Simulation summary

Formula & Symmetry & Case & Functional & Remark & Result \\
\hline
alpha-alumina & - & Vac_O–F_O, net spin 0 μB at charge +1 and 1 μB at charge 0, in a metastable form at charge +1 & r2SCAN + one-dimensional multiphonon theory with HSE06 coupling & from an extrapolated curve; such values missed their lab check badly, and real capture can be far faster & direct multiphonon electron capture cross-section at room temperature, charge state +1 1.4e-14 cm² \\
wurtzite gallium nitride & - & N_i–As_N, net spin 1 μB at charge 0 and 0 μB at charge -1 & HISS + one-dimensional multiphonon theory with HSE06 coupling & the pair isn't bound at some charges; such values missed their lab check badly, and real capture can be far faster & direct multiphonon electron capture cross-section at room temperature, charge state 0 3.5e-16 cm² \\
baddeleyite-type hafnium oxide & - & Ta_Hf–Sn_Hf, net spin 1 μB at charge -2 and 2 μB at charge -3 & DD-r2SCAN + one-dimensional multiphonon theory with HSE06 coupling & the pair isn't bound at some charges; depends on where the coupling is taken; such values missed their lab check badly, and real capture can be far faster & direct multiphonon electron capture cross-section at room temperature, charge state -2 8.9e-20 cm² \\
diamond cubic silicon & - & Ga_Si–Ga_Si, net spin 1 μB at charge -1 and 0 μB at charge -2 & DD-r2SCAN + one-dimensional multiphonon theory with HSE06 coupling & the pair isn't bound at some charges; from an extrapolated curve; other routes probably dominate; such values missed their lab check badly, and real capture can be far faster & σp(T = 300 K) for direct multiphonon capture of a hole at a defect of charge -2 3.5e-21 cm² \\
C & Fd-3m & Se on C's site, net spin 0 μB at charge 0 and 1 μB at charge -1, in a metastable form at charge 0 & r2SCAN + one-dimensional multiphonon theory with HSE06 coupling & one charge would lose its carrier to a band; such values missed their lab check badly, and real capture can be far faster & direct multiphonon electron capture cross-section at room temperature, charge state 0 1.3e-18 cm² \\
low quartz (silica) & - & Vac_O–Al_Si, net spin 0 μB at charge +1 and 1 μB at charge 0, in a metastable form at charge +1 & DD-r2SCAN + one-dimensional multiphonon theory with HSE06 coupling & it has rearranged away from the named sites; one charge is never the lowest (negative U); the carrier changes its orbital on the way; one vibration describes it poorly; depends on where the coupling is taken; such values missed their lab check badly, and real capture can be far faster & σp(T = 300 K) for direct multiphonon capture of a hole at a defect of charge 0 2.9e-22 cm² \\
IGZO & P2/m, No. 10 & N_O–Li_Zn, with its cations ordered, on the O site with 2 Ga + 2 Zn neighbours at a mean 1.99 Å, net spin 1 μB at charge +3 and 2 μB at charge +2, in a metastable form at charge +2 & HSE06 + one-dimensional multiphonon theory & one charge is never the lowest (negative U); from an extrapolated curve; near or past the s-wave limit, so it only shows fast capture; such values missed their lab check badly, and real capture can be far faster & direct multiphonon electron capture cross-section at room temperature, charge state +3 9e-13 cm²; direct multiphonon electron capture cross-section at 150 K, charge state +3 5.2e-13 cm²; direct multiphonon electron capture cross-section at 450 K, charge state +3 1.1e-12 cm²; nonradiative electron capture coefficient at room temperature, direct multiphonon emission, for a center initially in charge state +3 2.1e-05 cm³/s; activation energy of the electron capture cross-section near 300 K, charge state +3 0.02 eV \\
HfSiO4 & I41/amd & Si on Hf's site, net spin 1 μB at charge +1 and 0 μB at charge 0 & HSE06 + one-dimensional multiphonon theory & the same atoms are lower as another defect; such values missed their lab check badly, and real capture can be far faster & σp(T = 300 K) for direct multiphonon capture of a hole at a defect of charge 0 1.9e-15 cm²; σp(T = 150 K) for direct multiphonon capture of a hole at a defect of charge 0 2.8e-15 cm²; σp(T = 450 K) for direct multiphonon capture of a hole at a defect of charge 0 1.4e-15 cm²; hole capture coefficient Cp at room temperature by direct multiphonon capture, initial charge state 0 1.2e-08 cm³/s; apparent activation energy Eσ for hole capture at charge 0, from the cross-section near 300 K -0.02 eV \\